The reaction [C4H10O2Si]H* + HfCl4 → [C4H10O2Si]HfCl3* + HCl at a full inhibitor layer of butyltrihydroxysilane (bound by Si(nBu)(OH)3 + H* → SiC4H11O2* + H2O; 2.8 per nm²), less one molecule per cell, on amorphous SiO$_{2}$ surface bearing 4.1 OH groups per nm² (cell footprint 1.45 nm², gas pressure set to 10 Pa) was studied in transition-state theory on optB88-vdW//r2SCAN+rVV10 (remark: not checked against measurements; one patch of a glass that a learned potential made; the slab has a lower form; with estimated vibrations), where its lg(k/s⁻¹) for the reaction starting from the adsorbed state, 250 °C equals 7.0. The reaction Hf(NMe2)4 → Hf(NMe2)3* + NMe2* (Hf(NMe2)4 = tetrakis(dimethylamido)hafnium) at a full inhibitor layer of 2,2,6,6-tetramethyl-3,5-heptanedione (enol) (bound by Hthd → C11H19O2* + ½ H2; 1.3 per nm²) on W (110), bare (cell footprint 1.48 nm², gas pressure set to 10 Pa) was studied in transition-state theory on rev-vdW-DF2//r2SCAN+rVV10 (remark: not checked against measurements; with estimated vibrations), where its lg(k/s⁻¹) for the reaction starting from the adsorbed state, 250 °C equals -7.6. Within transition-state theory on HSE06-D3(BJ)//r2SCAN+rVV10, the reaction [C11H19O2]* + MoO2Cl2 → Cl* + [C11H19O2]MoO2Cl* at a full inhibitor layer of 2,2,6,6-tetramethyl-3,5-heptanedione (enol) (bound by Hthd + OH* → C11H19O2* + H2O; 1.8 per nm²), less one molecule per cell, on amorphous Al2O3 with 7.2 OH per nm² (1.11 nm² cell, gas at 10 Pa) (remark: not checked against measurements; one patch of a glass that a learned potential made; the slab has a lower form; with estimated vibrations) is found to have a lg(k/s⁻¹) for the reaction starting from the adsorbed state, 400 °C of 2.1. The reaction Ru(tmm)(CO)3 → C7H5O3Ru* + H* (by C-H scission; Ru(tmm)(CO)3 = tricarbonyl(trimethylenemethane)ruthenium) at a full inhibitor layer of benzaldehyde (bound by benzaldehyde → C7H5O* + ½ H2; 2.5 per nm²) on Ru (0001), bare (cell footprint 1.57 nm², gas pressure set to 10 Pa) was studied in transition-state theory on optB88-vdW//r2SCAN+rVV10 (remark: not checked against measurements; the inhibitors move aside, over an unknown barrier; with estimated vibrations), where its lg(k/s⁻¹) for the reaction starting from the adsorbed state, 250 °C equals -9.1. Within transition-state theory on HSE06-D3(BJ)//r2SCAN+rVV10, the reaction O-H* + Ru(PhEt)(Et-chd) → O-Ru(Et-chd)(PhEt·H)* (Ru(PhEt)(Et-chd) = (1-ethyl-1,4-cyclohexadiene)(ethylbenzene)ruthenium) on amorphous HfO$_{2}$ surface bearing 6.7 OH groups per nm² (cell footprint 1.19 nm², gas pressure set to 10 Pa) (remark: r2SCAN+rVV10 missed its lab check on sticking probabilities; a lower path may exist; crowded by its periodic images; one patch of a glass that a learned potential made; with estimated vibrations) is found to have a lg(k/s⁻¹) for the reaction starting from the adsorbed state, 250 °C of -7.5. The reaction N-H* + Ru(PhEt)(Et-chd) → N-Ru(Et-chd)(PhEt·H)* (Ru(PhEt)(Et-chd) = (1-ethyl-1,4-cyclohexadiene)(ethylbenzene)ruthenium) at a full inhibitor layer of acetylacetone (enol) (bound by Hacac + NH2* → C5H7O2* + NH3; 3.4 per nm²), less one molecule per cell, on amorphous Si$_{3}$N$_{4}$ with 4.3 NH$_{2}$ and 4.3 NH per 100 Å² of surface (cell footprint 1.16 nm², gas pressure set to 10 Pa) was studied in transition-state theory on rev-vdW-DF2//r2SCAN+rVV10 (remark: not checked against measurements; a higher saddle may lie on the way; its edge-sharing tetrahedra may be unusually reactive; one patch of a glass that a learned potential made; the slab has a lower form; with estimated vibrations), where its lg(k/s⁻¹) for the reaction starting from the adsorbed state, 250 °C equals -13.5.